1. single In adatom at an A step (with a square microfacet) of Au(111): transition-state theory on RPBE with r2SCAN+rVV10's prefactor (remark: the same calculation in r2SCAN+rVV10 missed its lab check on barriers; only a scale, as the barrier is under 3 kT) Γ_hop per path on the terrace at 25 °C 1.7e+11 s⁻¹, Γ_hop per path on the terrace at 100 °C 2.4e+11 s⁻¹, Γ_hop per path on the terrace at 250 °C 3.6e+11 s⁻¹, Γ_hop per path on the terrace at 400 °C 4.5e+11 s⁻¹